DFT results

compound, space group, theory, remark, result
Ta2Nb3V2B4C4, Immm, r2SCAN, -, decomposition energy ΔEd (compound minus competing phases) -16 meV/atom; electronic density of states at the Fermi level N(EF) 0.19 per eV per atom
V₂Ni₂Pt, "Immm, no. 71", r2SCAN, -, decomposition energy ΔEd (compound minus competing phases) 59 meV/atom; electronic density of states at the Fermi level N(EF) 0.80 per eV per atom
Li₄CaGd₂Al₂N₆, "C2/m, no. 12", r2SCAN, -, decomposition energy ΔEd (compound minus competing phases) 63 meV/atom
PbTi₂O₆, "P3̄1m, no. 162", r²SCAN+rVV10, -, decomposition energy ΔEd (compound minus competing phases) 14 meV/atom
CaMg₂Te₃, "P6₃/mmc, no. 194", r²SCAN+rVV10, -, decomposition energy ΔEd (compound minus competing phases) 35 meV/atom; cohesive energy (E_coh) 3.51 eV atom⁻¹
Cs₂NiPd₂₉S₄, "P1, no. 1", r2SCAN, -, decomposition energy ΔEd (compound minus competing phases) 69 meV/atom; electronic density of states at the Fermi level N(EF) 1.01 per eV per atom
MnFeVSb₂(PO₄)₆, "R3, no. 146", r²SCAN+U, -, decomposition energy ΔEd (compound minus competing phases) 22 meV/atom
Ca₂Zr₃O₈, "P1̄, no. 2", HSE06, -, decomposition energy ΔEd (compound minus competing phases) 60 meV/atom
Na₄Sn₃GeP₄, "P3m1, no. 156", r²SCAN+rVV10, -, decomposition energy ΔEd (compound minus competing phases) 20 meV/atom
Ca3Zn3Al10Te20, P1, r2SCAN, -, decomposition energy ΔEd (compound minus competing phases) 54 meV/atom; cohesive energy (E_coh) 3.29 eV atom⁻¹
Ba₄V₂O₈Te, "C2/m, no. 12", r2SCAN, -, decomposition energy ΔEd (compound minus competing phases) 70 meV/atom
Na₂La₂Mn₂AlO₁₀, "I4/mmm, no. 139", r2SCAN, -, decomposition energy ΔEd (compound minus competing phases) 53 meV/atom; electronic density of states at the Fermi level N(EF) 0.32 per eV per atom
YPb₂Sn, "Cmcm, no. 63", r2SCAN, -, decomposition energy ΔEd (compound minus competing phases) 32 meV/atom; electronic density of states at the Fermi level N(EF) 0.44 per eV per atom
Zr₂N₂Po, "P2₁/m, no. 11", r²SCAN+rVV10, -, decomposition energy ΔEd (compound minus competing phases) 48 meV/atom
tellurium(IV) oxide, "P2/c, no. 13", r²SCAN+rVV10, -, decomposition energy ΔEd (compound minus competing phases) 59 meV/atom
Rb₂NaGdH₆, "Fm3̄m, no. 225", r2SCAN, -, decomposition energy ΔEd (compound minus competing phases) 104 meV/atom
Sc2Zr10Ga4C7Br, R-3m, r2SCAN, -, decomposition energy ΔEd (compound minus competing phases) 30 meV/atom; electronic density of states at the Fermi level N(EF) 0.28 per eV per atom
Al₂SnS₄, "P4₃2₁2, no. 96", r²SCAN+rVV10, -, decomposition energy ΔEd (compound minus competing phases) 47 meV/atom
Fr₃SbTe₃, "R3m, no. 160", r²SCAN+D4, -, decomposition energy ΔEd (compound minus competing phases) 19 meV/atom
LaWB₄, "Cmmm, no. 65", r²SCAN+rVV10, with spin-orbit coupling, decomposition energy ΔEd (compound minus competing phases) 43 meV/atom
Nb4O9(O2), P1, r2SCAN, -, decomposition energy ΔEd (compound minus competing phases) 108 meV/atom
CaCuBi, "P6₃/mmc, no. 194", r²SCAN+rVV10, with spin-orbit coupling, decomposition energy ΔEd (compound minus competing phases) 70 meV/atom
HgSb2O6, P-31m, r²SCAN+rVV10, -, decomposition energy ΔEd (compound minus competing phases) 0 meV/atom
ZrGa₂Ge, "Cmcm, no. 63", r2SCAN, -, decomposition energy ΔEd (compound minus competing phases) 31 meV/atom; electronic density of states at the Fermi level N(EF) 0.26 per eV per atom
Al₄V₇O₁₆, "R3̄m, no. 166", r2SCAN, -, decomposition energy ΔEd (compound minus competing phases) 43 meV/atom
W4Ni6Pd5, Immm, r2SCAN, with spin-orbit coupling, decomposition energy ΔEd (compound minus competing phases) 63 meV/atom
HgTiO3, P-1, r2SCAN, with spin-orbit coupling, decomposition energy ΔEd (compound minus competing phases) 51 meV/atom
KBa₇Sr₇Gd(O₂)₁₆, "P1, no. 1", r2SCAN, -, decomposition energy ΔEd (compound minus competing phases) 43 meV/atom
Ba₂Sr₂Ga₂TiTeO₁₂, "R3̄m, no. 166", r2SCAN, -, decomposition energy ΔEd (compound minus competing phases) 49 meV/atom
Ru₄GaGe₃, "Im3̄m, no. 229", r2SCAN, -, decomposition energy ΔEd (compound minus competing phases) 20 meV/atom; electronic density of states at the Fermi level N(EF) 0.23 per eV per atom
Co₄Sc₃Cr₂V₃O₁₆, "P2, no. 3", r2SCAN, -, decomposition energy ΔEd (compound minus competing phases) 39 meV/atom
Ni4In2RhRuO12, R3, r2SCAN, -, decomposition energy ΔEd (compound minus competing phases) 66 meV/atom; cohesive energy (E_coh) 4.70 eV atom⁻¹